Simulation summary

rev-vdW-DF2 run on CuSbF6 (P3m1) finished: E_f = -2.02 eV atom⁻¹
SevenNet-0+D3(BJ) (machine-learned potential) run on trigonal NaAlTe2 (P-3m1, No. 164) finished: E_f = -0.63 eV atom⁻¹